K<sub>2</sub>S<sub>3</sub>SeSrZn<sub>2</sub> (Cm, #8)
functional: PBEsol+D3(BJ)
remark: doubtful: it includes the strain energy of another functional's geometry
energy of mixing ΔE<sub>mix</sub> (reference states: K<sub>2</sub>SrZn<sub>2</sub>S<sub>4</sub> and K<sub>2</sub>SrZn<sub>2</sub>Se<sub>4</sub>, both in space group C2/m): -3.196 meV/atom

K<sub>2</sub>S<sub>2</sub>Se<sub>2</sub>SrZn<sub>2</sub> (Cm, #8)
functional: HSE03
remark: doubtful: it includes the strain energy of another functional's geometry
energy of mixing ΔE<sub>mix</sub> (reference states: K<sub>2</sub>SrZn<sub>2</sub>S<sub>4</sub> and K<sub>2</sub>SrZn<sub>2</sub>Se<sub>4</sub>, both in space group C2/m): 4.474 meV/atom